Calculated properties

## CaY3MgInSe8(100) surface (space group No. 31)
r2SCAN+rVV10 results
surface energy: 0.73 J/m2

## SrMgB2O5(100) surface (space group No. 15)
r²SCAN results
surface energy: 0.69 J/m2